1. BaCaTi2O6 in Pmm2, +1.2% biaxial strain in the (100) plane: DFT-HSE06 maximum distance from Ca to its first-shell neighbors 2.967 Å
2. Ca$_{4}$TeSF$_{4}$ in #65, under uniaxial strain of +2.4% in the [010] direction: DFT-r2SCAN maximum distance from Ca to its first-shell neighbors 2.340 Å, average strain perpendicular to the loading direction -0.468 %
3. Ca$_{5}$BaO$_{6}$ in #12, (001) in-plane biaxial strain of -1.5%: DFT-HSE06 maximum distance from Ca to its first-shell neighbors 2.489 Å, strain perpendicular to the (001) plane 0.942 %
4. Ca2V3O8 in C2/m, +1.5% biaxial strain in the (001) plane: DFT-HSE06 maximum distance from Ca to its first-shell neighbors 2.460 Å, strain perpendicular to the (001) plane -1.325 %
5. calcium scandate in #62, under uniaxial strain of +3% in the [010] direction: DFT-r2SCAN maximum distance from Ca to its first-shell neighbors 2.646 Å, average strain perpendicular to the loading direction -0.739 %
6. Ca$_{3}$GeO in #74, under uniaxial strain of +0.75% in the [010] direction: DFT-HSE06 maximum distance from Ca to its first-shell neighbors 2.386 Å, average strain perpendicular to the loading direction -0.131 %